First-principles data

ordered Sn₀.₈Ge₀.₂Se₂ [C2/m], 2D form, 2L; LDA; ionization potential (IP) 5.97 eV
In₄SnTe₅ [I4/mmm]; PET-OMAD-S (machine-learned potential); elastic stiffness coefficient c44 11.57 GPa; Poisson's ratio (Voigt–Reuss–Hill average) 0.330; longitudinal acoustic velocity (polycrystalline average) 3.119 km/s; vt (polycrystal) 1.572 km/s; ΘD (elastic) 170.0 K
Nb₄VIr₅ [P4/mmm]; r2SCAN+SOC; N(E) within ~0.2 eV of EF 0.878 states/eV per atom
Zr6C2O [Pnnm], (010) surface, 11.3 Å film; r2SCAN; surface energy γ 2.26 J/m²
PdAu2In [I-4m2]; PBEsol; compression modulus 155 GPa
Y5Ru2Au [Fmmm]; r2SCAN+SOC; N(E) within ~0.4 eV of EF 0.743 states/eV per atom
Ti5O9 [P-1], In substituting for Ti (site 1 of 6), 1 in 10; BEEF-vdW; N(E) within ~0.4 eV of EF 0.429 states/eV per atom; electron spin polarization in an energy window around EF 47.92 %; total magnetization of the cell 2.992 μ_B; maximum local spin moment 0.517 μ_B
Hf₂TiPd₂Ni₂Sb₄ [P1]; r2SCAN; lattice parameter a 4.081 Å; lattice parameter b 6.776 Å; lattice constant c 7.618 Å
ScSbSeTe2 [C2/m]; rVV10; V/N 30.9 Å³/atom
Y8NSe3S3 [R-3m], neutral Se vacancy, 30-atom cell, from the pure elements; r2SCAN+SOC (remark: doubtful: it includes the strain energy of another functional's geometry); defect formation energy 4.28 eV
Ir₂CuZn [P4mm]; r2SCAN; lattice parameter a 2.727 Å; lattice constant c 7.258 Å
Ba₂Cu₆P₃ [P6̄2m], (101̄0) surface plane, d_slab = 13.3 Å; r2SCAN; mean NN distance 2.460 Å; film thickness (nucleus to nucleus) 11.23 Å; minimum atomic pair distance r_min 2.251 Å
CdGaSbTe [R3m]; PET-OMAD-S (machine-learned potential); G_Hill 20.84 GPa; E_VRH 53.52 GPa; elastic stiffness coefficient c11 71.16 GPa; elastic stiffness coefficient c12 24.26 GPa; elastic stiffness coefficient c13 24.86 GPa; elastic stiffness coefficient c33 82.84 GPa
Cs₄RbCuSb₂ [R3̄m]; HSE06; formation energy from the elements -0.40 eV per atom
CoNiCuAl₂ [P3m1], Li atom occupying a Cu lattice site, 1 of 6 replaced; r2SCAN; lattice parameter a 3.938 Å; lattice constant c 4.852 Å; average of the 11 shortest interatomic distances from the doping site 2.639 Å; ΔV_atom/V_atom 0.661 %
layered perovskite Sr₂RuO₄ [I4/mmm]; PBEsol+DMFT; largest paramagnetic-state d-shell local moment at long times 0.820 μ_B; largest equal-time local magnetic moment of any d shell 1.728 μ_B